We ran r²SCAN on VRuCoNi (Pmmm) (remark: doubtful) and found that its volume is 11.9 Å3/atom.
When Zr3Se2Te4 (P-3m1) (-2.25% biaxial strain in the (0001) plane) is calculated with HSE06+D3(BJ), the volume is 25.5 Å3/atom.
When MgBeZn2S4 (I-42m) is calculated with N12-SX, the volume is 18.8 Å3/atom.
We ran EAM (force field) on Mo4Co3Pt3 (P3m1) and found that its volume is 14.3 Å3/atom.
We ran GGA-PBEsol on Ag3Au3Sn2 (R3m) and found that its volume is 18.6 Å3/atom.
When Ti4V2Ge5 (Ibam) is calculated with GGA-PBEsol, the volume is 14.8 Å3/atom.
When SnZnSe2 (I-42d) is calculated with PBEsol0, the volume is 24.7 Å3/atom.
When Ni2TiO4 (Fd-3m) is calculated with MACE-MPA-0 (machine-learned potential), the volume is 10.7 Å3/atom.
We ran HSE06+D3 on CCl2F2 (Fdd2) (at 2 GPa) and found that its volume is 17.3 Å3/atom.
We ran optB88-vdW on HfZrI4Cl2 (C2) (-1% biaxial strain in the (001) plane) and found that its volume is 32.6 Å3/atom.
When SbGaO3 (Pnma) is calculated with r²SCAN, the volume is 11.5 Å3/atom.
We ran MS0 on Sn7C (Pmm2) and found that its volume is 29.3 Å3/atom.